DFT results

We ran scalar-relativistic Hartree-Fock on an isolated pair of neutral He and Pb atoms (lowest electronic state found, relative to the separate atoms) (remark: not checked against measurements; lacks spin-orbit coupling, which matters here) and found that its interaction energy at a separation of 0.6 Å is 170.4 eV, its interaction energy at a separation of 0.7 Å is 105.7 eV, its interaction energy at a separation of 0.8 Å is 67.87 eV, its interaction energy at a separation of 0.9 Å is 44.15 eV, its interaction energy at a separation of 1 Å is 28.91 eV and its interaction energy at a separation of 1.1 Å is 19.07 eV.
We ran scalar-relativistic LDA on a free pair of neutral potassium and xenon atoms (lowest-energy state found, with respect to the isolated atoms) (remark: not checked against measurements) and found that its interaction energy at a separation of 0.25 Å is 10486.5 eV, its interaction energy at a separation of 0.3 Å is 6849.3 eV, its interaction energy at a separation of 0.35 Å is 4620.3 eV, its interaction energy at a separation of 0.4 Å is 3249.0 eV, its interaction energy at a separation of 0.45 Å is 2368.9 eV and its interaction energy at a separation of 0.5 Å is 1778.2 eV.
We ran scalar-relativistic CCSD(T) on a free pair of neutral gold and mercury atoms (lowest-energy state found, with respect to the isolated atoms) (remark: not checked against measurements) and found that its interaction energy at a separation of 0.45 Å is 8236.8 eV, its interaction energy at a separation of 0.9 Å is 605.5 eV, its interaction energy at a separation of 1 Å is 381.9 eV, its interaction energy at a separation of 1.1 Å is 247.4 eV, its interaction energy at a separation of 1.3 Å is 106.3 eV and its interaction energy at a separation of 1.4 Å is 70.22 eV.
When a free pair of neutral tungsten and bismuth atoms (lowest-energy state found, with respect to the isolated atoms) is calculated with scalar-relativistic r²SCAN (remark: not checked against measurements; lacks spin-orbit coupling, which matters here), the interaction energy at a separation of 2 Å is 2.833 eV, the interaction energy at a separation of 2.2 Å is -0.789 eV and the interaction energy at a separation of 2.4 Å is -2.069 eV.